Simulation summary

| Formula | Theory | Remark | σ of the lowest single-step E_a over void-adjacent sites (H2 → M–H + O–H, q = 0) [eV] |
|---|---|---|---|
| molecule of H2 occupying an interstice of a low-density amorphous InGaZnO4 network (mass density 4.75 g/cm³) | HISS | a learned potential made the glass; not checked against measurements | 0.04 |